{"compound": "the reaction H2O2* → 2 OH* on Rh(111)", "method": "r2SCAN+rVV10//rev-vdW-DF2", "remark": "not checked against measurements; the slab's lower magnetic state isn't used", "ΔE_rxn (species adsorbed separately) [eV]": -3.21}
{"compound": "amorphous InGaZnO4 with 6.9 OH/nm²", "system": "tetrakis(dimethylamido)hafnium adsorbed on a full inhibitor layer of butanethiol (bound by BuSH + OH* → C4H9S* + H2O; 5.2 per nm²), less one molecule per cell,, 1.16 nm² cell, gas at 10 Pa", "method": "transition-state theory on HSE06-D3(BJ)//r2SCAN+rVV10", "remark": "not checked against measurements; one patch of a glass that a learned potential made; the slab has a lower form; with estimated vibrations", "log10 θ_mol,eq (fractional, non-reactive) at 250 °C": -10.0}
{"compound": "alpha-Al2O3", "space_group": "R-3c", "system": "C on O's site next to Hf on Al's site, charge -1, C1 symmetry", "method": "RPBE at r2SCAN's lattice", "average distance between the defect C atom and 2 neighboring Al atoms [angstrom]": 1.856}
{"compound": "layered hexagonal (held flat) GaN with La on 8.33% of the cation sites", "system": "clamped to the wurtzite phase's (0001) plane at 0% biaxial strain, one quasi-random Ga44La4N48 cell", "method": "r2SCAN+rVV10", "effective coordination number of gallium": 3.2, "average bond length of Ga [angstrom]": 1.871, "effective coordination number of lanthanum": 3.8, "average bond length of La [angstrom]": 2.293, "effective coordination number of nitrogen": 3.0, "average bond length of N [angstrom]": 1.870}
{"compound": "Si(100)-(2×1) with one OH and one H coadsorbed on each dimer in a non-alternating arrangement along the row", "system": "surface Si atom (bonded to O and 2 Si, and to O of the adsorbate; 1.5 Å below the adsorbate-free surface's top heavy atom) beside reacted MoO2Cl2 (inserted into a surface Si-Si bond), coverage 0.85 per nm²", "method": "r2SCAN+rVV10", "remark": "other products may be lower", "Si–O bond length [angstrom]": 1.64, "min. Si-Si bond distance [angstrom]": 2.34, "largest bond length d(Si–Si) [angstrom]": 2.35, "Si(surface)-O(adsorbate) bond distance [angstrom]": 1.67}
{"compound": "monoclinic P21/c ZrO2 doped with 6.25% Ce on the cation sites", "system": "clamped to the polar phase's (111) plane at +2% biaxial strain, in its own lowest orientation, one quasi-random Zr30Ce2O64 cell", "method": "DFT-PBEsol", "remark": "not checked against measurements", "energy relative to the polar orthorhombic Pca2_1 film [meV per formula unit]": -12.2}
{"compound": "Ti-doped polar orthorhombic Hf0.5Zr0.5O2 (Pca2₁) with Ti on 6.25% of cation sites", "system": "(001) film at -3% biaxial strain, one quasi-random Hf15Zr15Ti2O64 cell, uniform polarization reversal with oxygen crossing the cation planes, through Pbcm", "method": "r2SCAN+rVV10", "remark": "not checked against measurements", "polarization reversal barrier [meV per formula unit]": 95.9, "energy offset of the reversed-polarization state from the starting state, without dopant migration [meV per formula unit]": 0.6, "switched charge density along c divided by two (Ps) [μC cm⁻²]": 64.2}
{"compound": "carbon (C)", "space_group": "Fd-3m", "system": "C-site Bi at the (111) ISF, charge +1, relative to its site in the bulk", "method": "HSE06 on r2SCAN geometries (VASP)", "remark": "not checked against measurements", "E_site at d = 0.3 Å from the fault center (hexagonal layer) [eV]": -0.866, "E_site at d = 1.8 Å from the fault center (hexagonal layer) [eV]": -0.452}
{"compound": "β-ZrF4(-111)", "system": "reaction Zr(CO)* + 4 F* → Zr vacancy + ZrF4(CO)(g) at a top Zr atom (originally bonded to 6 F), 1.80 nm² cell", "method": "ωB97M-V//r2SCAN+rVV10", "remark": "not checked against measurements", "desorption energy (E_des) of the etch product [eV]": 2.65}
{"compound": "gaseous Ta(NtBu)(NH2)3", "system": "name: triamido(tert-butylimido)tantalum", "method": "ωB97M-V//ωB97X-D3(BJ)", "remark": "the ion is at best metastable", "Ta 5d character of the excess-electron orbital in the relaxed anion [%]": 68, "Ta 6s character of the excess-electron orbital in the relaxed anion [%]": 13, "H 1s character of the excess-electron orbital in the relaxed anion [%]": 8, "residual weight of the relaxed anion's extra-electron orbital after projecting out the occupied free-atom shells [%]": 5, "root-mean-square (RMS) radius of the orbital occupied by the extra electron in the geometry-optimized anion [angstrom]": 1.9}
{"compound": "clean (110) surface of tungsten", "system": "surface W atom (bonded to 10 W, and to W of the adsorbate; level with the adsorbate-free surface's top heavy atom) beside reacted WCl5 (split into Cl3W (on W) and 2 × Cl (on W)), coverage 0.88 per nm²", "method": "r2SCAN ΔSCF on r2SCAN+rVV10 geometries", "remark": "its lab check passed, but had no case like this; other products may be lower", "tungsten 4f7/2 electron binding energy below the Fermi level after calibration against a single experimental peak [eV]": 30.98, "W 4f7/2 BE shift from the substrate signal [eV]": -0.41, "initial-state component of the W 4f7/2 binding energy shift with respect to the substrate line [eV]": -0.37, "W 4f7/2 XPS shift due to final-state effects, measured from the substrate's own peak [eV]": -0.04}
{"compound": "AlH(N(CH3)2)* → Al(N(CH3)2)* + H* on Mo(110)", "method": "harmonic transition-state theory on RPBE//rev-vdW-DF2", "remark": "a bond is so stretched that an adsorbate may be little more than its pieces", "lg(k_fwd/s⁻¹) at 200 °C": 13.0, "lg(k_fwd/s⁻¹) at 300 °C": 13.0, "lg(k_fwd/s⁻¹) at 400 °C": 13.0}